{"compound": "Ga interstitial at the a-SiO₂/a-InGaZnO₄ interface, structural model 2", "system": "0.5 Å into the amorphous InGaZnO4 from interface 2, bonded to 5 O at charge +3, bonded to 1 In + 3 O at charge +1", "method": "r2SCAN", "remark": "one site in one model; a metastable level in HSE06; the glass itself may hold the carrier; includes a wider rearrangement of the stack; the defect moves or rebonds away from this site; not converged with the cell's size; the same calculation in HSE06 missed its lab check", "transition level above valence band of amorphous InGaZnO4 (+2/+1) [eV]": 1.10}